Calculated properties

| formula | space group | system | functional | work function Φ [eV] |
|---|---|---|---|---|
| La2ScZn | P4mm | (110) surface, 10.0 Å film | DFT (r2SCAN) | 2.95 |
| AuZr₈ | I4/mmm, #139 | (100)-oriented surface, slab thickness = 4.8 Å | BEEF-vdW | 3.56 |